Simulation summary

compound & system & method & remark & core-level F 1s binding energy (from the vacuum level of the adsorbate-free surface, calibrated to one measured line) [eV] \\
\hline
dehydrated a-SiO2 surface carrying free OH groups (1.4 per nm²) alongside strained, exposed Si atoms & F atom (bonded to Xe, and to Si of the surface) of intact adsorbed XeF2, coverage 0.69 per nm² & PBEsol ΔSCF on r²SCAN+rVV10 geometries & its lab check passed, but had no case like this; one small patch, and a learned potential made the glass; the surface is metastable, as it has a lower form; at best metastable, as a reacted form is lower; less sure, as electrons probably drifted into a level that the hole pulls down & 692.76 \\